Simulation summary

With r²SCAN ΔSCF on HSE06 geometries, we obtain for a Zr atom (bonded to 6 O at 2.13 to 2.74 Å; 1.7 Å from the defect's centre; 3.8 Å into the orthorhombic Hf0.5Zr0.5O2 from the interface) at an O vacancy (charge -2; 3.0 Å into the orthorhombic Hf0.5Zr0.5O2 from the interface) in a stack of layer of (100)-oriented o-Hf₀.₅Zr₀.₅O₂ with an amorphous SiO₂ underlayer (remark: atoms' shifts narrowly missed their lab check; one small model of the interface; the alloy is an ordered stand-in) a Zr 3d CLS referenced to the mean line inside the orthorhombic Hf₀.₅Zr₀.₅O₂ without the defect of -2.21 eV.
With HSE06 ΔSCF on r²SCAN geometries, we obtain for the oxygen self-interstitial complexed with a zirconium substitutional on yttrium in cubic yttrium sesquioxide (charge +1, on the Y site with 6 O at 2.25 to 2.33 Å, atom: Zr with 7 O at 2.12 to 2.22 Å, part of the defect) (remark: such values missed their lab check, which had only other elements) a Zr 3d core-level binding energy shift relative to substitutional Zr on the Y site in charge state +1 of -0.11 eV.
With PBEsol ΔSCF on r²SCAN geometries, we obtain for a lanthanum substitutional on hafnium complexed with a carbon substitutional on oxygen in hafnium zirconate (space group Pc) (polar orthorhombic phase, Hf and Zr in alternate (001) planes, charge +1, on the O site with 2 Hf at 2.12 to 2.24 Å and 2 Zr at 2.15 to 2.26 Å, atom: Zr with 6 O at 2.04 to 2.22 Å and 1 C at 2.36 Å, 2.4 Å from the defect) (remark: such values missed their lab check, which had only other elements) a Zr 3d binding energy shift with respect to the pristine bulk of -0.46 eV.
Calculations on a Zr atom (bonded to 6 O at 2.04 to 2.24 Å; 3.6 Å from the defect's centre; 3.6 Å into the amorphous ZrO2 from the interface) at an O vacancy (charge 0; 4.2 Å into the amorphous ZrO2 from the interface) in a stack of amorphous ZrO₂ on an amorphous Al₂O₃ substrate with r²SCAN ΔSCF on HSE06 geometries (remark: atoms' shifts narrowly missed their lab check; one small model of the interface; includes a wider rearrangement of the stack) yield a Zr 3d chemical shift relative to the same atom in the absence of the defect of -0.68 eV.